r²SCAN gives TaMo5 (10-10) (P-3m1) (11.6 Å thick) a work function φ of 3.97 eV.
AM05 gives the V_Au^× defect in AuCu2InS4 (I-42m) (32-atom simulation cell, with respect to the elemental phases) a defect formation energy of 0.65 eV.
r²SCAN predicts that the Nb_Ta defect in Ta2Ru5As (Pbam) (substituted fraction x = 1/8) has a substitutional energy of 0.19 eV.
GGA-PBEsol predicts that the P_Ga^× defect (next to 3 As and 1 P) in In2GaPAs2 (P3m1) (48-atom simulation cell, with respect to the elemental phases) (remark: doubtful) has a defect formation energy of 1.76 eV.
r²SCAN predicts that P substituting for S (4-fold site) in a sheet of HRhS2 (1 in 16) (remark: doubtful) has a work function φ of 5.60 eV.
DFT-LDA predicts that a neutral Au-on-Cu antisite in AuCu2Zn (P4/mmm) (32-atom cell) has an average DOS within approximately ±0.4 eV of the Fermi level of 0.293 states/eV per atom.
HSE gives an ultrathin sheet of PbSnSe2 (remark: doubtful) an ionisation energy of 6.02 eV.
HSE predicts that the V_Ru^× defect in Sc3Ru2IrAl3 (P-62m) (27-atom simulation cell, with respect to the elemental phases) (remark: doubtful: it includes the strain energy of another functional's geometry) has a defect formation energy of 1.07 eV.
HSE predicts that ordered Na0.75Li0.25S (C222) has a theoretical electronic band gap of 2.59 eV.
MACE-MPA-0 (machine-learned potential) predicts that Na2AgCl3 (C2/m) has an arithmetic mean of the Voigt and Reuss shear moduli of 10.75 GPa, an E_VRH of 28.45 GPa, a Poisson's ratio (Voigt–Reuss–Hill average) of 0.324, a polycrystalline longitudinal sound velocity of 3.614 km/s, a transverse acoustic velocity v_T in polycrystalline form of 1.846 km/s and a θ_D from elastic constants of 217.1 K.
B3LYP predicts that LiCuRuBr6 (R3) (remark: doubtful) has a lowest photon energy hν with α ≥ 10 μm⁻¹ of 0.678 eV, a reflectance at 589 nm of 12.86 %, a RI at 589 nm of 1.966, an imaginary part of the refractive index at 589 nm of 0.477, a RI at 193 nm of 1.898 and an imaginary part of the refractive index at 193 nm of 0.710.
HSE predicts that Cu substituting for Pt in L12 PtNi3 (Pm-3m) (1 in 8) (remark: doubtful: it includes the strain energy of another functional's geometry) has a substitutional energy of -1.69 eV.
TPSS gives rock-salt HfC (Fm-3m) an average DOS within approximately ±0.4 eV of the Fermi level of 0.150 states/eV per atom.
r²SCAN gives the Hf_Al defect in ScAlO3 perovskite (substituted fraction x = 1/8) a substitutional energy of 2.08 eV.
PBEsol+DMFT predicts that NbMnRuIr (110) (F-43m) (4.4 Å thick) has a maximum long-time d-shell magnetic moment in the paramagnetic phase of 3.831 Bohr magnetons and a max. instantaneous d moment of 3.952 Bohr magnetons.
HSE gives the As_Se defect (next to 4 Zn) in HgZn2SeTe2 (P3m1) (substituted fraction x = 1/6) a theoretical largest gap near E_F of 0.820 eV and a theoretical highest occupied to lowest unoccupied eigenvalue gap of 0.000 eV.
r²SCAN predicts that Ga8Al2N4As5P (Pm) has a V/N of 17.7 Å^3/atom.
BLYP predicts that SrNi11AuB6 (Cm) has an average DOS within approximately ±0.4 eV of the Fermi level of 0.480 states/eV per atom.
GGA-PBEsol predicts that the (100) surface of Ru3RhAl4 (I4/mmm) (6.3 Å film) has a work function φ of 4.80 eV.
WC gives Pd7GaAs2 (I4/mmm) (remark: doubtful: it includes the strain energy of another functional's geometry) a formation energy from the elements of -0.38 eV per atom.
r2SCAN+SOC predicts that the Mo_Ta defect (site 1 of 2) in TiTaC (R3m) (substituted fraction x = 1/8) has an average DOS within approximately ±0.4 eV of the Fermi level of 0.626 states/eV per atom.
N12 predicts that a neutral O vacancy (10-fold site) in SrPuO4 (R-3m) (24-atom cell) has a total spin moment per cell of 9.999 Bohr magnetons and a max. atomic spin moment m_s of 3.198 Bohr magnetons.
GGA-PBEsol predicts that Ba3SrCa2O6 (P-62m) has a formation energy from the elements of -2.70 eV per atom.
r²SCAN gives TaNb3N5 (Cm) an average DOS within approximately ±0.4 eV of the Fermi level of 0.209 states/eV per atom and a mixing energy relative to Ta4N5 and Nb4N5 in the I4/m structure of -8.345 meV/atom.